First-principles data

Mg2NiH4 (Cmmm) by DFT (PBEsol) → density of states within about 0.4 eV of the Fermi level 0.149 states/eV per atom